We ran DFT (r2SCAN) on a (111)-oriented Al₂MnSi surface (space group P4₂/mnm, tetragonal) (without spin polarization) and found that its work function Φ is 4.40 eV.
We ran DFT (r2SCAN) on a (103)-oriented Ni₄Fe₅ surface (space group I4/mmm, tetragonal) and found that its work function Φ is 4.28 eV.
We ran DFT (r2SCAN) on the (211) surface of V (space group Im-3m) and found that its work function Φ is 3.95 eV. When V (Im-3m) is measured, the work function is 4.1 eV (W0 in W = W0 + alpha T, extrapolated to 0 K, thermionic emission).
When a (102)-oriented PtFe₂ surface (space group I4/mmm, tetragonal) is calculated with DFT (r2SCAN), the work function Φ is 4.51 eV.
We ran DFT (r2SCAN) on the (111) surface of ErNiGeSi2 (space group Cmmm) (no spin) and found that its work function Φ is 4.03 eV.
We ran DFT (r2SCAN) on a (11-20)-oriented OsTi₃Zr₂ surface (space group R-3m, rhombohedral) and found that its work function Φ is 3.53 eV.
When the (111) surface of MgZn2In (space group P4/mmm) is calculated with r2SCAN+rVV10, the work function Φ is 3.97 eV.
When the (10-10) surface of Ti2W (space group P-3m1) is calculated with DFT (r2SCAN), the work function Φ is 3.40 eV.
When a (210)-oriented CoZrSi surface (space group Pnma, orthorhombic) is calculated with DFT (r2SCAN), the work function Φ is 4.22 eV.
We ran r2SCAN+rVV10 on the (112) surface of La3Pd4Ga7 (space group C2/m) and found that its work function Φ is 3.73 eV.
When the (021) surface of Tb2NiRh2 (space group Cmce) (no spin) is calculated with DFT (r2SCAN), the work function Φ is 2.62 eV.
We ran DFT (r2SCAN) on a (10-17)-oriented Ga₂RhFe₄ surface (space group R-3m, rhombohedral) and found that its work function Φ is 4.68 eV.
When a (011)-oriented AlHf surface (space group Pnma, orthorhombic) is calculated with DFT (r2SCAN), the work function Φ is 4.16 eV.
When a (101)-oriented IrNiMg surface (space group Imma, orthorhombic) is calculated with DFT (r2SCAN), the work function Φ is 3.28 eV.
When the (101) surface of Ho5CuS4 (space group C2/m) is calculated with DFT (r2SCAN), the work function Φ is 2.84 eV.
We ran DFT (r2SCAN) on a (312)-oriented W₄Ta surface (space group I4/m, tetragonal) and found that its work function Φ is 4.20 eV.
We ran DFT (r2SCAN) on a (100)-oriented Al₂Nb₃N surface (space group P4₁32, cubic) and found that its work function Φ is 3.83 eV.
When a (112)-oriented AgLaSb₂ surface (space group P4/nmm, tetragonal) is calculated with DFT (r2SCAN), the work function Φ is 4.13 eV.
When a (150)-oriented β-tungsten monoboride surface (space group Cmcm, orthorhombic) is calculated with DFT (r2SCAN), the work function Φ is 4.73 eV.
We ran DFT (r2SCAN) on a (11-1)-oriented Rh₃Ca₂Si₅ surface (space group C2/c, monoclinic) and found that its work function Φ is 3.93 eV.
When a (111)-oriented MoZr₂Si₂ surface (space group P4/mbm, tetragonal) is calculated with DFT (r2SCAN), the work function Φ is 4.16 eV.
We ran DFT (r2SCAN) on the (10-10) surface of PrRhIn (space group P-62m) and found that its work function Φ is 2.93 eV.
When a (100)-oriented NiLaSi₂ surface (space group Cmcm, orthorhombic) (without spin polarization) is calculated with DFT (r2SCAN), the work function Φ is 3.76 eV.
We ran DFT (r2SCAN) on a (10-13)-oriented GaBaGe surface (space group P6₃/mmc, hexagonal) and found that its work function Φ is 3.05 eV.
When a (120)-oriented GaPd₄Si surface (space group Pmc2₁, orthorhombic) is calculated with DFT (r2SCAN), the work function Φ is 4.65 eV.
When the (210) surface of Zr3Hg (space group Pm-3n) is calculated with DFT (r2SCAN), the work function Φ is 3.73 eV.
We ran DFT (r2SCAN) on a (100)-oriented Au₂Pd₈Y surface (space group C2/m, monoclinic) and found that its work function Φ is 5.00 eV.
When a (113)-oriented Al₅RhSc surface (space group P4/mmm, tetragonal) is calculated with DFT (r2SCAN), the work function Φ is 4.27 eV.
We ran DFT (r2SCAN) on a (310)-oriented MgPr₂Si₂ surface (space group P4/mbm, tetragonal) and found that its work function Φ is 3.36 eV.
We ran DFT (r2SCAN) on a (011)-oriented MnMoZr surface (space group Cmcm, orthorhombic) and found that its work function Φ is 3.70 eV.
We ran DFT (r2SCAN) on a (101)-oriented Sc₁₁Ge₁₀ surface (space group I4/mmm, tetragonal) and found that its work function Φ is 4.30 eV.
When a (310)-oriented TlAu₂Sb₂ surface (space group C2/m, monoclinic) is calculated with r2SCAN+rVV10, the work function Φ is 4.28 eV.